BaCd4Ge3 (P4/mmm), (112) surface
functional: r2SCAN meta-GGA
E_surf: 0.6 J/m²